r²SCAN gives orthorhombic Cs<sub>2</sub>AgPtO<sub>4</sub> [Amm2] an electron DOS effective mass of 8.7 m₀, a N<sub>c</sub> at 300 K of 6.4e+20 cm⁻³, an energy separation to the next conduction band of the same spin of 0.27 eV, a valence-band hole effective mass of 13 m₀, a m<sub>dh</sub>* of 7.1 m₀ and an effective density of states for holes at T = 300 K of 4.8e+20 cm⁻³.

r²SCAN predicts that ZrTiPd6 [P4/mmm] has a DOS at the Fermi level of 0.23 per eV per atom.

r2SCAN+rVV10 gives orthorhombic CsLa<sub>2</sub>CuSeS<sub>3</sub> [Cmcm] a theoretical band gap of 1.18 eV.

r²SCAN gives monoclinic Nb<sub>2</sub>WMo<sub>6</sub> [C2/m] an interband ε<sub>2</sub> at 3 eV of 21 and an interband ε<sub>2</sub> at 5 eV of 22.

r2SCAN+rVV10 shifted to the HSE06 gap predicts that La6FeCl11 [C2/m] has a 589 nm refractive index for polarization 6° off the c-axis of 2.32, a RI at 589 nm (along b) of 2.76 and a refractive index (589 nm, nearly ⊥ bc plane) of 3.06.

r2SCAN shifted to the HSE06 gap predicts that ZnSnAsP [I212121] has an index of refraction for a-polarized light (589 nm) of 4.01, a RI at 589 nm (along b) of 3.99 and a refractive index n<sub>c</sub> at 589 nm of 3.94.

r2SCAN+rVV10 predicts that C12H12CoN10O2S2 [P21/c] has a N 2p electron count per atom (filled states) of 3.1, a band center ε_2p − E<sub>VBM</sub> of occupied N states of -5.27 eV, a H 1s electron count per atom (filled states) of 0.5, a band center ε_1s − E<sub>VBM</sub> of occupied H states of -7.68 eV, a S 3p electron count per atom (filled states) of 4.4 and a band center ε_3p − E<sub>VBM</sub> of occupied S states of -2.45 eV.

r2SCAN+U gives Na2ScMoO4 [P2/m] a hole effective mass along the b axis of 1.8 m₀, a m<sub>h</sub>* (9° from a) of 4.3 m₀ and a hole effective mass at 9 degrees from the direction perpendicular to the ab plane of 9.5 m₀.

r2SCAN+rVV10 gives triclinic GaPSe<sub>3</sub>S [P1] an effective mass of electrons of 0.73 m₀.

r2SCAN+U gives trigonal TlW<sub>2</sub>MoO<sub>8</sub> [P-3m1] a m<sub>e</sub>* (∥ ab) of 1.3 m₀ and a c-axis electron effective mass of 11 m₀.

r²SCAN gives cubic V<sub>6</sub>CoAl [Pm-3] a mean Bader effective charge Q<sub>B</sub> of V of 0.32 e, a mean Bader effective charge Q<sub>B</sub> of Co of -1.56 e and a mean Bader effective charge Q<sub>B</sub> of Al of -0.34 e.

r²SCAN predicts that monoclinic La<sub>6</sub>IrPd<sub>3</sub> [P2<sub>1</sub>/c] has a distance between the nearest lanthanum and iridium atoms of 2.79 Å and a distance between the nearest lanthanum and palladium atoms of 2.89 Å.

r²SCAN gives monoclinic La<sub>4</sub>Co<sub>2</sub>Sn<sub>5</sub> [C2/m] a La 5d PDOS at E<sub>F</sub> (states/eV/La atom) of 0.40, a La 4f PDOS at E<sub>F</sub> (states/eV/La atom) of 0.051, a Co 3d PDOS at E<sub>F</sub> (states/eV/Co atom) of 0.47, a Sn 5s PDOS at E<sub>F</sub> (states/eV/Sn atom) of 0.013 and a Sn 5p PDOS at E<sub>F</sub> (states/eV/Sn atom) of 0.14.

HSE gives monoclinic Tl<sub>3</sub>Y<sub>2</sub>CrS<sub>6</sub> [C2/m] a theoretical smallest direct gap of 1.52 eV and a theoretical energy gap including spin-orbit interaction of 1.25 eV.

r2SCAN shifted to the HSE06 gap predicts that monoclinic KNp<sub>3</sub>O<sub>9</sub> [Pm] has a refractive index n for 589 nm light polarised almost normal to the a–b plane of 2.11, a refractive index at 589 nm for light polarized at 3° to a of 2.17 and a RI at 589 nm (along b) of 2.26.

r²SCAN predicts that tetragonal YAgGa<sub>5</sub> [P4/mmm] has a formation energy from the elements of -0.24 eV per atom.

r²SCAN predicts that La2Ag2GeSi [P-6m2] has a plasma frequency of 1.83 eV, a v<sub>F</sub>,rms of 4.83 ×10⁵ m/s, a resistivity–mean free path product (ρλ) of 77.7 ×10⁻¹⁶ Ω m², a lowest free-carrier plasma energy of 0.94 eV, a ħω_p (max) of 2.14 eV and a figure of merit ρλ along the optimal transport axis of 59.6 ×10⁻¹⁶ Ω m².

r²SCAN gives Mg<sub>2</sub>Ni<sub>3</sub>Si Laves phase an atomic volume of 12.9 Å^3/atom.

r2SCAN+rVV10 gives orthorhombic BaLaAuTe<sub>3</sub> [Cmcm] a hole effective mass along a of 0.24 m₀, a hole effective mass along the b axis of 0.87 m₀ and a m*<sub>h</sub>,∥c of 0.93 m₀.

r2SCAN+U gives alluaudite-like NaCo3(HPO4)2(PO4) a C11 of 173 GPa, a C12 of 66.6 GPa, a C13 of 76.2 GPa, a C22 of 207 GPa, a C23 of 79.2 GPa and a C33 of 194 GPa.

r²SCAN gives tetragonal CoIrGa<sub>2</sub> [P4/mmm] a C11 of 329 GPa, a C12 of 144 GPa, a C13 of 174 GPa, a C33 of 264 GPa, a C44 of 104 GPa and a C66 of 103 GPa.

r2SCAN+rVV10 shifted to the HSE06 gap gives monoclinic C<sub>12</sub>H<sub>10</sub>Cl<sub>2</sub>N<sub>4</sub>Zn [C2/c] a refractive index at 589 nm for light polarized at 18° to a of 1.72, a RI at 589 nm (along b) of 1.85 and a 589 nm refractive index for polarization 20° off the c-axis of 1.90.

r²SCAN gives monoclinic Mg<sub>3</sub>Ag<sub>4</sub>Ga<sub>2</sub> [C2/m] a reflectance at 450 nm of 74 %, a reflectance at 550 nm of 73 %, a reflectance at 633 nm of 71 % and a reflectance at 650 nm of 71 %.

r2SCAN+rVV10 gives Cs4RbKSb2 [P-6m2] a m<sub>e</sub>* (∥ ab) of 0.22 m₀ and a c-axis electron effective mass of 0.21 m₀.

r²SCAN predicts that VFe4Rh [Cmmm] has a logarithmic derivative of the magnetic moment with respect to volume of 0.81 and a K of 171 GPa.

r²SCAN gives the Mössbauer signal from 189Os nuclei in cubic Lu<sub>2</sub>OsAg [Fm-3m] an Os isomer shift relative to a ¹⁸⁹Ir source of -1.55 mm/s and a quadrupolar coupling constant at the Os nucleus of 0.00 mm/s.

r²SCAN predicts that monoclinic Na<sub>3</sub>Ce<sub>2</sub>ThS<sub>6</sub> [C2/m] has a resistivity × MFP, worst axis of 169 ×10⁻¹⁶ Ω m².

r2SCAN + SOC predicts that Na2BiInCl6 [R3] has a valence-band spin splitting of 6 meV, a spin-splitting parameter α of the valence band of 0.11 eV Å, a spin-splitting energy ΔE (CB) of 100 meV and a conduction-band spin-splitting coefficient α of 0.48 eV Å.

r²SCAN gives orthorhombic Mg<sub>3</sub>TiO<sub>2</sub>(BO<sub>3</sub>)<sub>2</sub> [Pmc2<sub>1</sub>] an atomic volume of 9.6 Å^3/atom.

HSE gives monoclinic NaEu<sub>2</sub>Te<sub>3</sub> [C2/c] a theoretical spin-resolved band gap (one channel) of 2.51 eV.

r2SCAN+rVV10 gives KTlS4 [P1] a hole effective mass at 23° from the normal to the bc plane of 0.32 m₀, a m<sub>h</sub>* at 10° from [111] of 0.70 m₀ and a m<sub>h</sub>* at 16° from [11−1] of 1.3 m₀.

r²SCAN predicts that tetragonal Gd<sub>5</sub>In<sub>3</sub> [I4/mcm] has a total magnetic moment per atom of 0.00 μ_B/atom.